At the r2SCAN+rVV10 level, the band of the O-H stretch of OH bonded to Si (2 modes per cell) at the reacting site before the step O-H* + InMe3 → O-InMe2* + CH4 on α-cristobalite SiO2(101) with 4.9 single silanols per nm² (1.6 nm² cell) shows an average bond length for the stretching mode of 0.964 Å and a Cartesian spring constant between the bonded atoms along the internuclear axis of 48.9 eV/Å². According to PBEsol, the band of the symmetric C-H stretch of CH3 bonded to Si (one mode per cell) at the reacting site before the step SiH2CH3* → SiH* + CH4(g) (at two bonded surface atoms (Si-SiH2CH3 and Si-H)) on Si(110) surface with all other sites capped by H (1.3 nm² cell) has an average bond length for the stretching mode of 1.103 Å. At the rev-vdW-DF2 level, the band of the Si-N stretch of NH2 bonded to Si (mixed with the motion of the slab's own bonds; one mode per cell) at the reacting site after the step N-MoF5* + NH3 → N-MoF4(NH2)* + HF (earlier: MoF6 binds at N-H and loses F as HF; one surface proton had also moved) on β-Si3N4(0001) with 6.0 NH2 and 6.0 NH per nm² (1.5 nm² cell) (remark: the product may have lower forms) shows an average bond length for the stretching mode of 1.737 Å.